Compound & Space group & Method & First-shell ⟨d⟩ at the Ru site [Å] \\
\hline
ZrRu$_3$Ge$_2$Si$_2$ & Pm, #6 & GGA-PBEsol & 2.547 \\
Ru$_6$Al$_5$Ga$_3$ & Pm, #6 & r²SCAN & 2.701 \\